Simulation summary

| compound | symmetry | system | method | result |
|---|---|---|---|---|
| Sc2V2GeSi | P4mm, #99 | neutral Sc(V) defect, 24-atom supercell | GGA-PBEsol | density of states within about 0.4 eV of the Fermi level 0.839 states/eV per atom; net spin moment of the cell 0.003 μB; largest spin moment on one atom 0.000 μB |
| PtIn2 | Fm-3m, #225 | Sb(Pt) defect, 1-in-8 replacement | OFR2 | density of states within about 0.4 eV of the Fermi level 0.348 states/eV per atom |